Calculated properties

With r2SCAN meta-GGA, we obtain for Sr8RhSi2O14 [C2] a mean Bader basin volume (Sr) of 16.6 Å³, a mean Bader basin volume (Rh) of 10.8 Å³, a mean Bader basin volume (Si) of 2.8 Å³ and a mean Bader basin volume (O) of 15.3 Å³.